DFT results

SrPd2Ga3 (P6/mmm), (11-21) surface by r2SCAN meta-GGA (remark: on (11−21), S next to Ga and Sr, H to Ga and Pd) -> E_ads(dissociated H2S, adjacent fragments, r2SCAN) -1.11 eV
ZrGe (Pnma) by r2SCAN+rVV10 -> E_form -0.91 eV atom⁻¹